First-principles data

PBEsol predicts that SnHgAg2 in F-43m has a formation energy from the elements of 0.1 eV atom⁻¹.
PBEsol gives B-type Sc2O3 in C2/m a formation energy from the elements of -3.6 eV atom⁻¹. Experiment gives Sc2O3 (Ia-3) a formation enthalpy of -1918.8 kJ/mol (298 K).
rev-vdW-DF2 gives BePb4SSe4 in I4mm a formation energy from the elements of -0.4 eV atom⁻¹.
PBE gives V2Sn3S2Se8 in P3m1 (remark: doubtful: it includes the strain energy of another functional's geometry) a formation energy from the elements of -0.4 eV atom⁻¹.